Computed values

r²SCAN+U+rVV10 run on Rb2LiVBr6 [C2/m, #12] finished: enthalpy of formation = -1.6 eV/atom
r²SCAN+rVV10 run on (2,2'-bipyridine)tetrachloroplatinum(IV) [P-1, #2] finished: C44 = 10.6 GPa, C55 = 9.9 GPa, C66 = 8.8 GPa, C14 = 1.8 GPa, C15 = 3.1 GPa, C16 = -4.2 GPa